Task: estimate the PET-MAD-S 1.6 (machine-learned potential) result for RbK2I3 (P-3m1, #164).
Answer: lowest optical phonon at the zone centre (negative if imaginary) 42.15 cm⁻¹

Q: What does TM give for Ba2Pt4InSn(10-10) (P-3m1, #164) (slab thickness = 4.0 Å)?
A: The work function is 2.51 eV.

Task: estimate the LDA result for the (0001) surface of Sc4Pd2Al (R-3m) (22.0 Å film).
Answer: density of states within about 0.2 eV of the Fermi level 0.814 states/eV per atom

Q: What does r2SCAN+rVV10 give for the Cd_Sn defect in Zr5Sn3P (P6_3/mcm, #193) (1 out of 12)?
A: The substitution energy is 1.64 eV.

Q: What does HSE06 give for the Te_Si defect (site 1 of 2) in SiO2 (C2/c, #15) (1 out of 12)?
A: The mean distance from the doped site to its 4 nearest neighbours is 1.953 Å and the change in volume per atom is 3.018 %.

Q: What does HSE06 give for alpha-cristobalite GeO2?
A: The lattice constant a is 5.093 Å, the lattice constant c is 7.224 Å, the density is 3.708 g/cm³, the mean distance to the nearest neighbour is 1.738 Å and the shortest distance between two atoms is 1.738 Å.
In the lab, it shows a = 4.99, c = 7.06 Å (α-cristobalite type). In the lab, GeO2 (phase not stated) shows a density of 4.228 g/cm³ (298 K).

Q: What does PBEsol give for a neutral Ge-on-Pd antisite in CaCoPdGe2 (I-4m2) (25-atom cell, from the pure elements)?
A: The formation energy is 1.59 eV.

Task: estimate the PBEsol+DMFT result for Cu3Au-type MnPt3.
Answer: largest lasting moment of a d shell in the paramagnet 3.961 μB and largest instantaneous moment of a d shell 4.066 μB

Q: What does PBEsol give for Mn substituting for Fe in Fe2TiO5 (C2/c) (1 in 8) (remark: doubtful)?
A: The computed widest gap near the Fermi level is 0.322 eV.
In experiments on Fe2TiO5 (Cmcm), the band gap is 2.2 eV (n-type).

Q: What does PBEsol give for the Zr_Hf defect (site 1 of 2) in Hf4C2SbAs (P-6m2, #187) (1 out of 16)?
A: The substitution energy is -0.07 eV.

Task: estimate the r2SCAN result for the neutral V_Hg defect (site 2 of 2) in Cd3Hg2ZnTe6 (Pm, #6) (24-atom supercell, elemental reference states).
Answer: formation energy 1.91 eV

Task: estimate the PBEsol result for TaNb7C4 (Cm, #8) (middle dopant pair).
Answer: density of states within about 0.4 eV of the Fermi level 0.459 states/eV per atom

Task: estimate the PBEsol+D3(BJ) result for the Y_U defect in U3As4 (I-43d, #220) (1 out of 12).
Answer: density of states within about 0.4 eV of the Fermi level 1.939 states/eV per atom, spin polarisation near the Fermi level 76.46 %, net spin moment of the cell 20.78 μB and largest spin moment on one atom 1.698 μB

Q: What does HSE06 give for Ba4Mg5La (P4/mmm, #123)?
A: The computed band gap is 0.00 eV.

Task: estimate the HSE06 result for WHfTe2S2 (Cm, #8).
Answer: computed band gap 0.00 eV

Task: estimate the PBEsol result for the neutral In_i defect in InGa5Al2N8 (C222, #21) (32-atom supercell, elemental reference states).
Answer: formation energy 9.07 eV

Task: estimate the PBEsol result for a (001) thin film of Nb3WMo2 (t_film ≈ 14 Å, surface ∥ parent {110}_cubic, outermost Mo → Co).
Answer: computed band gap 0.00 eV

Task: estimate the r2SCAN+rVV10 result for the neutral V_Cs defect in Cs2MnCl6 (Fm-3m, #225) (periodic cell with 36 atoms).
Answer: net spin moment of the cell 13 μB and largest spin moment on one atom 2.967 μB

Task: estimate the PET-MAD-S 1.6 (machine-learned potential) result for BaScAs (P4/nmm, #129).
Answer: lowest optical phonon at the zone centre (negative if imaginary) 51.17 cm⁻¹

Task: estimate the r2SCAN+D3(BJ)-ATM+SOC result for the S_As defect (next to 3 Ga and 1 In) in In3Ga4As2Sb5 (P1, #1) (1 out of 4) (remark: doubtful: it includes the strain energy of another functional's geometry).
Answer: substitution energy 0.02 eV

Task: estimate the PBEsol result for FeAlGe(001) (P4/nmm, #129) (slab thickness = 16.4 Å).
Answer: surface energy 1.53 J/m²

Task: estimate the r2SCAN result for Pd2NiGe4 (R-3m).
Answer: formation energy -0.20 eV per atom

Q: What does PBEsol give for Rh5GaS8 (F222, #22)?
A: The density of states within about 0.4 eV of the Fermi level is 0.550 states/eV per atom.

Q: What does r2SCAN give for AgCdInSe3(010) (Cm, #8) (slab thickness = 8.5 Å)?
A: The electron affinity is 4.32 eV.